Calculated properties

Ni in Fm3̄m, S interstitial defect, FM, p(H₂S) = p(H₂) = 1 bar, compound formation neglected / RPBE (remark: not checked against measurements) / log10 of the solubility in S atoms per host atom (100 °C) -32.2 / log10 of the solubility in S atoms per host atom (400 °C) -19.1 / log10 of the solubility in S atoms per host atom (800 °C) -13.0
RhSi in Pnma, interstitial S, under 1 bar each of H2S and H2, if no compound forms / PBEsol on rescaled r²SCAN geometries (remark: not checked against measurements) / log10 of the solubility in S atoms per host atom (100 °C) -55.4 / log10 of the solubility in S atoms per host atom (400 °C) -32.2 / log10 of the solubility in S atoms per host atom (800 °C) -21.3
Mo₃Si in Pm3̄n, S interstitial defect, in equilibrium with H₂S and H₂ at 1 bar each, compound phases excluded / PBEsol on rescaled r²SCAN geometries (remark: not checked against measurements) / log10 of the solubility in S atoms per host atom (100 °C) -76.9 / log10 of the solubility in S atoms per host atom (400 °C) -43.5 / log10 of the solubility in S atoms per host atom (800 °C) -27.9
TaSi₂ in P6₂22, S interstitial defect, kick-out configuration with S on the Si site, in equilibrium with 1 bar H₂S and 1 bar H₂, provided no compound precipitates / RPBE on rescaled r²SCAN geometries (remark: not checked against measurements) / log10 of the solubility in S atoms per host atom (100 °C) -75.8 / log10 of the solubility in S atoms per host atom (400 °C) -43.1 / log10 of the solubility in S atoms per host atom (800 °C) -27.7